DFT results

When vacancy-mediated migration of indium in NiSi in Pnma (on Si's site, paired with a vacancy of Si, axes b < a < c) is calculated with RPBE on r2SCAN geometries (remark: not checked against measurements), the solute-vacancy binding energy (positive if they attract) is 0.20 eV.
We ran r2SCAN-D4//ωB97X-D3(BJ) on the gas-phase dissociative electron attachment e⁻ + phenol → OPh⁻ + H (remark: not checked against measurements) and found that its thermochemical threshold energy at 0 K is 1.34 eV.
We ran HSE06 on r2SCAN geometries on a Ga atom (neighbours O at 1.84, 1.84, 1.86 and 1.92 Å; nearest metal Ga at 3.03 Å; 3.19 Å from the defect) at an O vacancy (charge +1; the missing O was bonded to 2 Ga and 1 Zn; nearest metals Ga at 1.8 Å, Ga at 2.1 Å, Zn at 2.4 Å, Ga at 2.8 Å and Ga at 3.2 Å) in non-crystalline Ga-Zn oxide of metal composition Ga:Zn = 5:1 (remark: not checked against measurements; a learned potential made the glass; this method's Ga and In couplings were 30 to 70% too small in two measured radicals; the isotropic part lacks core polarization; this form is never the stable one in HSE06) and found that its isotropic ⁶⁹Ga hyperfine coupling is 82.5 MHz, its principal ⁶⁹Ga hyperfine value (smallest in size) is 81.6 MHz, its principal ⁶⁹Ga hyperfine value (middle in size) is 82.4 MHz and its principal ⁶⁹Ga hyperfine value (largest in size) is 83.4 MHz.
When the Si-terminated (112) slab of tetragonal MoSi<sub>2</sub> with In substituted at one Si site 4.4 Å below the surface is calculated with BEEF-vdW on rescaled rev-vdW-DF2 geometries (remark: the same calculation in rev-vdW-DF2 missed its lab check on pure metals), the substitution energy (In taken from gaseous InH3 minus 3/2 H2, Si returned to solid Si) is 0.38 eV.
When the reaction TiCpCl3* + Si* → TiCpCl2* + SiCl* on Si-terminated C49-TiSi2(021) (axes a < c < b) is calculated with harmonic transition-state theory on optB88-vdW//rev-vdW-DF2 (remark: the same calculation in rev-vdW-DF2 missed its lab check on barriers; the surface itself rearranges; a lower path, on which other bonds change too, may exist; the barrier may be too low, as DFT didn't follow the whole path), the log10 of the backward rate constant in s⁻¹ (300 °C, per site at unit coverages) is -4.5.
We ran r²SCAN on a Ga atom (bonded to 5 O; 3.51 Å from the defect) at an O vacancy (charge +2; the missing O was bonded to 1 In, 1 Ga and 2 Zn; nearest metals Zn at 2.6 Å, Zn at 2.9 Å, Ga at 3.1 Å, In at 3.1 Å and In at 3.4 Å) in amorphous In-Ga-Zn oxide (In:Ga:Zn = 3:1:2) (remark: not checked against measurements; a learned potential made the glass; includes a lasting rearrangement of the glass; without the cell's charged background, about 0.2 eV higher per unit of positive charge; with the core hole its sign may differ) and found that its initial-state Ga 1s binding-energy shift (relative to its element's mean in the defect-free film) is 0.00 eV and its initial-state Ga 1s binding-energy shift (relative to the same atom without the defect) is 0.08 eV.
When the Σ13 (0001) twist grain boundary in hcp Ru is calculated with r²SCAN, the radius of the largest interstitial hole, to the nearest nucleus is 1.93 Å.
We ran r²SCAN on Au on Al's site in alpha-Al2O3 in R-3c (remark: this charge state isn't settled) and found that its distance from the Au atom to its nearest neighbour, O (charge +1) is 1.98 Å, its displacement of the Au atom from the lattice site (charge +1) is 0.02 Å, its distance from the Au atom to its nearest neighbour, O (charge -1) is 2.05 Å, its displacement of the Au atom from the lattice site (charge -1) is 0.29 Å, its distance from the Au atom to its nearest neighbour, O (charge -2) is 2.08 Å and its displacement of the Au atom from the lattice site (charge -2) is 0.69 Å.